Calculated properties

B2NTiV2 [Pmmn]; r2SCAN; calculated bandgap: 0.00 eV
NiO4Sr3 [Pmmm]; r²SCAN+U; shear modulus G: 68 GPa; E: 168 GPa
AlPtSc [Pnma]; r2SCAN; electron-phonon resistivity at 300 K: 30.5 micro-ohm cm
KRuTa2Te3 [P2_1/m]; vdW-DF3-opt2; net magnetization: 0.00 μB/atom
Hf5N7Sc2 [I4/mmm]; isotropic Eliashberg theory in r²SCAN; superconducting Tc within the isotropic approximation to Eliashberg theory: 7.2 K
N3TaWZn [P3m1]; HSE06; calculated bandgap: 0.00 eV
Y2W3O12 [P-1]; r²SCAN0 (remark: without LO-TO splitting); highest-frequency Γ mode without LO–TO splitting: 1046 cm^-1
ScSbO4 [I-4m2]; PBEsol; mean linear thermal expansion coefficient at 300 K (full QHA, PBEsol): 2.6 ×10⁻⁶ K⁻¹; fraction of the positive expansion contribution compensated by NTE modes (mode Grüneisen parameter γi < 0) at 300 K, calculated with PBEsol: 36 %
CuLiO2 [I4_1/amd]; r²SCAN+U; largest atomic magnetic moment: 0.82 μB; volume magnetization μ0M: 0.00 T; energetic preference for ferromagnetism over the lowest-lying alternative ordering: -178 meV per magnetic atom
HLi [F-43m]; r2SCAN; formation energy per atom: -0.42 eV/atom [lab value: HLi (Fm-3m): formation enthalpy -21.6 kcal/mol, or -0.468 eV/atom (298 K, calorimetry)]
(NO)(BF4) [Pnma], (001) surface; r²SCAN+rVV10; VBM depth below vacuum: 9.63 eV
Mo4Te5Se3 [Cm]; r²SCAN+rVV10; formation energy per atom: -0.46 eV/atom
TiVO3 [R3c]; HSE06, on the structure from r²SCAN+U, of the electrons alone, at long wavelengths; HSE06 refractive index: 3.076; HSE06-calculated refractive-index anisotropy Δn: 0.061
GeO4Zr [I4_1/amd], temperature: 300; r2SCAN; lattice thermal conductivity along the c axis at 300 K (BTE, r2SCAN): 15.57 W m-1 K-1
C2Mg3N10Zr9 [Cmmm]; r2SCAN; density: 6.16 g/cm^3; E_hull (compound itself excluded from the hull): 0 meV per atom; energy of cohesion: 6.64 eV/atom; DOS(EF): 0.14 per eV per atom
MoO4Sn [P2_13]; r2SCAN; bulk elastic modulus: 20 GPa
Cu2MgPbSnTe4 [Cm]; r²SCAN+rVV10; formation energy per atom: -0.36 eV/atom
Mg6Cd2SeS7 [P-4m2]; r2SCAN; net magnetization: 0.00 μB/atom
CsO8S2Sb [P-3]; rev-vdW-DF2; net magnetization: 0.00 μB/atom
AgNbO3 [R3c]; r2SCAN; density: 6.73 g/cm^3; E_hull (compound itself excluded from the hull): 15 meV per atom; energy of cohesion: 5.64 eV/atom [lab value: AgNbO3 (perovskite type): density 6.782 g/cm³ (X-ray cell volume)]
CdMg6Nb2 [P4/nmm], nonmagnetic calculation; r²SCAN+rVV10; atomic volume: 21.1 Å³ per atom
N3NiSc4 [P4/nmm]; r2SCAN; formation energy per atom: -1.69 eV/atom
BaCa2WO6 [R3], temperature: 300; Boltzmann equation in PET-MAD, on a structure that the potential relaxed and DFT didn't; mean lattice thermal conductivity κL at 300 K (BTE, machine learning potential): 2.92 W m-1 K-1; κL along the highest-κL direction (BTE, MLIP, 300 K): 3.10 W m-1 K-1; smallest eigenvalue of κ_lat (ML potential, phonon BTE, T = 300 K): 2.56 W m-1 K-1; anisotropy factor κ_lat(max)/κ_lat(min) at T = 300 K from the BTE with MLIP force constants: 1.21; isotropic average of κl at 300 K in the absence of isotopic disorder (MLFF-based Boltzmann transport calculation): 2.93 W m-1 K-1; MLIP-predicted mean relative line width of the phonon modes at 300 K from the Peierls-Boltzmann equation: 3.16 %
CaO6Pt3 [Cmmm], (021)-oriented surface; r2SCAN; surface energy per unit area: 1.18 J/m²